DFT results

According to r²SCAN, Zr₆AlSn (space group No. 123) has a calculated electronic band gap of 0.00 eV.
At the HSE06 level, LiLa₄RhO₈ (space group No. 65) shows a calculated electronic band gap of 1.84 eV.
At the HSE06 level, Zn3MnS4 (space group Pmn21) shows a calculated electronic band gap of 3.41 eV.
At the HSE06 level, BaSr₂Cr₂O₈ (space group No. 5) shows a calculated electronic band gap of 2.27 eV.
At the HSE06 level, NaTiVF₆ (space group No. 15) shows a calculated electronic band gap of 2.79 eV.
According to HSE06, Rb₂YF₅ (space group No. 62) has a calculated electronic band gap of 8.90 eV.
At the HSE06 level, CsRb₂KV₂O₇ (space group No. 12) shows a calculated electronic band gap of 5.06 eV.
At the HSE06 level, ordered Ba₀.₅Sr₀.₅S (space group No. 160) shows a calculated electronic band gap of 3.32 eV.
At the HSE06 level, Na₂Pb₃US₆ (space group No. 12) shows a calculated electronic band gap of 2.37 eV.
According to HSE06, LaGd₃O₄Cl₄ (space group No. 38) has a calculated electronic band gap of 5.95 eV.
At the r2SCAN+rVV10 level, Hg₃HfTe₂F₆ (space group No. 164) shows a calculated electronic band gap of 2.78 eV.
According to HSE06, Cs₃U₂SCl₁₀ (space group No. 139) has a calculated electronic band gap of 1.14 eV.
At the r²SCAN level, Sc₃Hf₂ (space group No. 15) shows a calculated electronic band gap of 0.00 eV.
According to HSE06, Th₂H₂TeSe₂ (space group No. 166) has a calculated electronic band gap of 3.04 eV.
According to HSE06, Ba₃WN₄ (space group No. 31) has a calculated electronic band gap of 2.54 eV.
At the r²SCAN level, ScNi5Ge2 (space group Immm) shows a calculated electronic band gap of 0.00 eV.
According to HSE06, PdTeS (space group No. 12) has a calculated electronic band gap of 0.00 eV.
At the HSE06 level, C₂₀H₁₂Cd₃N₂O₁₂ (space group No. 2) shows a calculated electronic band gap of 3.66 eV.
According to HSE06, SbCNS₃F₆ (space group No. 2) has a calculated electronic band gap of 1.60 eV.
At the r2SCAN+U level, Rb₂U₃MoO₁₂ (space group No. 12) shows a calculated electronic band gap of 1.00 eV.
At the HSE06 level, Na₂Tl₂PtO₆ (space group No. 12) shows a calculated electronic band gap of 2.26 eV.
At the HSE06 level, LiYPtSn (space group No. 216) shows a calculated electronic band gap of 0.96 eV.
According to HSE06, Eu₂GdSbO₆ (space group No. 87) has a calculated electronic band gap of 2.42 eV.
At the HSE06 level, K₂PbZn₂Se₄ (space group No. 12) shows a calculated electronic band gap of 2.03 eV.
According to r2SCAN+U, Mg₃Mn₄O₇ (space group No. 71) has a calculated electronic band gap of 2.51 eV.
According to r2SCAN+U, Tl₂AgCu₂F₇ (space group No. 139) has a calculated electronic band gap of 1.98 eV.
At the HSE06 level, Ba₃BiRu₂O₉ (space group No. 164) shows a calculated electronic band gap of 0.00 eV.
At the r2SCAN+U level, CaNi(CO3)2 (space group R-3) shows a calculated electronic band gap of 3.92 eV.
According to r2SCAN+rVV10, Cs₃SiTe₃ (space group No. 12) has a calculated electronic band gap of 2.03 eV.
At the r²SCAN level, ZrNb₂B₄ (space group No. 71) shows a calculated electronic band gap of 0.00 eV.
According to HSE06, RbK₂UTe₄ (space group No. 10) has a calculated electronic band gap of 0.91 eV.
According to HSE06, antifluorite K₂O (space group No. 225) has a calculated electronic band gap of 3.15 eV.